First-principles data

Formula & Symmetry & Method & DOS effective mass m_d* of the conduction band [mₑ] & Effective conduction band density of states (300 K) [per cm³] & Splitting between the lowest and second-lowest conduction bands [eV] & Effective mass of holes [mₑ] & Valence-band density-of-states effective mass [mₑ] & Effective density of states in the valence band at 300 K [per cm³] \\
\hline
moskvinite-(Y) (KNa2YSi6O15) & - & DFT-r2SCAN & 0.51 & 9.1e+18 & 1.77 & 3.4 & 6.5 & 4.2e+20 \\
Li2ThAs2 & P-3m1 & DFT-r2SCAN & 2.1 & 7.8e+19 & 0.93 & 0.72 & 1.8 & 6.2e+19 \\
Cs4KCuSb2 & R-3m & r2SCAN+rVV10 & 0.24 & 3e+18 & 0.59 & 1.3 & 2.5 & 1e+20 \\
Tl2HgBe2F8 & R-3m & r2SCAN+rVV10 & 2.8 & 1.2e+20 & 2.90 & 4.0 & 9.9 & 7.9e+20 \\